r²SCAN gives NaSc5Ir4Ag2 (P4/nmm) a formation energy of -0.80 eV per atom.